{"formula": "NbW3Se6Te2", "sg": "P-6m2", "xc": "mBEEF", "remark": "doubtful: it includes the strain energy of another functional's geometry", "ΔE_f [eV per atom]": -0.4}
{"formula": "C₁₀H₁₅N₃O₈", "sg": "P1", "xc": "revTPSS", "remark": "doubtful: it includes the strain energy of another functional's geometry", "ΔE_f [eV per atom]": -0.5}
{"formula": "Nb3ZrSi2Sn2", "sg": "P-6m2", "xc": "HSE06", "ΔE_f [eV per atom]": -0.4}
{"formula": "MgCuSTe", "sg": "P4/mmm", "xc": "PBEsol", "ΔE_f [eV per atom]": -0.5}
{"formula": "tungsten ruthenium nickel silicide WRuNiSi₃", "sg": "R3m", "xc": "HSE06", "remark": "doubtful: it includes the strain energy of another functional's geometry", "ΔE_f [eV per atom]": -0.2}
{"formula": "Ta4V2FeRu", "sg": "P4/mmm", "xc": "SevenNet-0 (machine-learned potential)", "ΔE_f [eV per atom]": -0.2}
{"formula": "strontium lanthanum cadmium silicide SrLaCd₂Si₂", "sg": "Pmma", "xc": "PBEsol", "ΔE_f [eV per atom]": -0.4}
{"formula": "HfZrTaNbSn2", "sg": "Ama2", "xc": "r2SCAN+SOC", "ΔE_f [eV per atom]": -0.4}
{"formula": "Sn₄Se₅S", "sg": "C2/m", "xc": "HSE06", "remark": "doubtful: it includes the strain energy of another functional's geometry", "ΔE_f [eV per atom]": -0.3}
{"formula": "CTAS (Ca₃Al₃Si₂TaO₁₄)", "xc": "MACE-MPA-0 (machine-learned potential)", "ΔE_f [eV per atom]": -3.2}
{"formula": "intermetallic WCoCu", "sg": "I4mm", "xc": "AM05", "ΔE_f [eV per atom]": 0.2}
{"formula": "hafnium titanium molybdenum carbide HfTi₃MoC₅", "sg": "R3m", "xc": "vdW-DF-C09", "ΔE_f [eV per atom]": -0.8}
{"formula": "gold tin antimonide AuSnSb", "sg": "F4̄3m", "xc": "r2SCAN", "ΔE_f [eV per atom]": 0.0}
{"formula": "intermetallic Au₃Ga", "sg": "Pnma", "xc": "PBEsol", "ΔE_f [eV per atom]": -0.1}
{"formula": "indium gallium vanadium oxide In₃GaV₄O₁₆", "sg": "C2", "xc": "PBEsol", "ΔE_f [eV per atom]": -2.1}
{"formula": "Tl₅AuO₂Se", "sg": "P4/mmm", "xc": "MACE-MPA-0 (machine-learned potential)", "ΔE_f [eV per atom]": -0.4}
{"formula": "scandium palladium antimonide ScPdSb₂", "sg": "P4/nmm", "xc": "HSE06", "ΔE_f [eV per atom]": -0.8}
{"formula": "copper silver aluminum telluride CuAgAl₂Te₄", "sg": "Aem2", "xc": "PET-MAD-S 1.6 (machine-learned potential)", "ΔE_f [eV per atom]": -0.4}
{"formula": "Pu3Ge", "sg": "P4mm", "xc": "PET-OMat-S (machine-learned potential)", "remark": "doubtful", "ΔE_f [eV per atom]": -0.4}
{"formula": "Ca2CdTe3", "sg": "Immm", "xc": "HSE06", "remark": "doubtful: it includes the strain energy of another functional's geometry", "ΔE_f [eV per atom]": -1.3}
{"formula": "magnesium cadmium oxide MgCdO₂", "sg": "P4/nmm", "xc": "HSE06", "remark": "doubtful: it includes the strain energy of another functional's geometry", "ΔE_f [eV per atom]": -1.8}
{"formula": "intermetallic YCu₄Ga", "sg": "Cmmm", "xc": "LDA", "remark": "doubtful: it includes the strain energy of another functional's geometry", "ΔE_f [eV per atom]": -0.3}
{"formula": "Sc₂ZnGeO₅", "sg": "P3m1", "xc": "revTPSS", "remark": "doubtful: it includes the strain energy of another functional's geometry", "ΔE_f [eV per atom]": -2.3}
{"formula": "lanthanum iron silicide LaFeSi₃", "sg": "I4mm", "xc": "HSE06", "remark": "doubtful: it includes the strain energy of another functional's geometry", "ΔE_f [eV per atom]": -0.3}